ZrNiCuZn in F-43m, neutral vacancy on the nickel sublattice, supercell size: 32 atoms, reference: pure elements by r²SCAN -> ΔEf 0.9 eV
VWMoRu in F-43m by LAK -> D(E) averaged from about 0.4 eV below to about 0.4 eV above EF 0.877 states/eV per atom
Ir3Si2 in P-3m1 by LDA (remark: doubtful: it includes the strain energy of another functional's geometry) -> heat of formation -0.6 eV per atom
FeCoAl2 in P4/mmm, neutral vacancy on the aluminum sublattice, (001)-oriented, in-plane biaxial strain of +2.25%, supercell size 32 atoms by r²SCAN -> D(E) averaged from about 0.4 eV below to about 0.4 eV above EF 0.498 states/eV per atom, degree of spin polarisation around EF -25.80 %, net spin magnetisation per cell 6.569 μB, maximum site-projected spin moment 2.339 μB
GaAl4P2As3 (100) in I-4m2, film thickness 7.9 Å by HSE06 -> electron affinity (EA) 4.1 eV
palmierite-type Sr3V2O8, hydrogen incorporated on the oxygen sublattice (2-fold site), 1 in every 16 substituted by r2SCAN+rVV10 -> net spin magnetisation per cell 1 μB, maximum site-projected spin moment 0.671 μB
Zr3Au (110) in P4/mmm, film thickness 9.0 Å by r²SCAN -> calculated band-gap energy 0.0 eV; vs experiment: bulk Zr3Au (Pm-3n): band gap 0 eV (a metal, no gap)
wolframite-type GaTaO4 (001) in P2/c, film thickness 12.4 Å by SevenNet-l3i5 (machine-learned potential) -> surface energy 1.3 J m⁻²
antifluorite Mg2Ge (111), film thickness 11.0 Å by PBEsol+D3(BJ) -> ionization energy 3.3 eV
Ti2MoAl5 in P4/mmm by r2SCAN+SOC -> D(E) averaged from about 0.4 eV below to about 0.4 eV above EF 0.609 states/eV per atom
Hf3NbC2Si2 (11-20) in P3m1, film thickness 8.0 Å by r²SCAN -> D(E) averaged from about 0.2 eV below to about 0.2 eV above EF 0.380 states/eV per atom
GeSi7 in Pmma, neutral antisite silicon on the germanium sublattice, 32 atoms per supercell by r²SCAN -> mean radial shift ⟨Δr⟩ of the defect's first neighbours (negative if inward) -0.035 Å, maximum host-atom displacement Δr_max 0.036 Å